Simulation summary

compound  space group  case  functional  remark  D(E) averaged from about 0.4 eV below to about 0.4 eV above E_F [states/eV per atom]
rhombohedral TaRu6N7  R-3, no. 148  fixed TaNb6N7 cell  r2SCAN meta-GGA  doubtful: the average over energy may be far from the value at the Fermi level itself, and can even change the other way  0.437